Simulation summary

compound	symmetry	system	functional	remark	result
In<sub>2</sub>O<sub>3</sub> in the amorphous state	-	O atom (bonded to 4 In; 3.93 Å from the defect) at interstitial H (charge -1; as H on metal; nearest metals In at 2.1 Å, In at 2.2 Å, In at 2.4 Å, In at 2.5 Å and In at 3.2 Å)	LAK on r2SCAN geometries	such values missed their lab check; a learned potential made the glass; usually not the lowest form at this charge; includes a lasting rearrangement of the glass; the sign means little, as η is near 1	¹⁷O quadrupole coupling C_Q (eQV_zz/h) -2.26 MHz
bare Si(100), with buckled dimers (p(2×2))	-	N atom (bonded to H, C and Si) of intact adsorbed SiH2(NHtBu)2, coverage 0.42 per nm²	r2SCAN ΔSCF on r2SCAN+rVV10 geometries	its lab check passed, but had no case like this; at best metastable, as a reacted form is lower	E<sub>B</sub>(N 1s) (adsorbate-free surface E<sub>vac</sub> = 0, calibrated to one experimental line) 403.41 eV
α-cristobalite SiO<sub>2</sub>(101) surface with 4.9 single silanol groups per nm²	-	band of the Si-O stretch of OH bonded to Hf and Si (mixed with the torsion of OH bonded to Si; 2 modes per cell) at the reacting site after the step O-HfCl3* + H2O → O-HfCl2(OH)* + HCl (earlier: HfCl4 binds at O-H and loses Cl as HCl), 1.6 nm² supercell	GGA-PBEsol	the product may have lower forms	mean bond length ⟨r⟩ of the stretching bonds 1.686 angstrom
ordered Hf<sub>0.5</sub>Zr<sub>0.5</sub>O<sub>2</sub>	Pc, No. 7	substitutional Ag impurity at the Hf site (Ag<sub>Hf</sub>), polar orthorhombic phase, Hf and Zr in alternate (001) planes, charge -1, atom: Ag with 6 O at 2.02 to 2.58 Å, part of the defect	HSE06 ΔSCF on r2SCAN geometries	such values missed their lab check, which had only other elements	Ag 3d XPS chemical shift vs. Ag on the Hf site (q = -3) 3.80 eV